compound & symmetry & functional & remark & energy relative to the composition-weighted average of TaS2 and CrS2 in their P-3m1 forms [meV per atom] \\
\hline
trigonal Ta2CrS6 (tantalum chromium sulfide) & #162 & SevenNet-l3i5 (machine-learned potential) & doubtful: it includes the strain energy of another functional's geometry & -43.27 \\